Simulation summary

Q: What does r2SCAN meta-GGA give for polar Pca2₁ ZrO2 containing Gd on 6.25% of cation sites together with compensating O-site vacancies on 1.56% of O sites (stress-free, one Zr30Gd2O63 SQS, most favourable unconstrained ferroelectric reversal path identified in a cell of 32 f.u.) (remark: not checked against measurements)?
A: The energy barrier to polarisation reversal, ΔE_b is 16.0 meV per formula unit.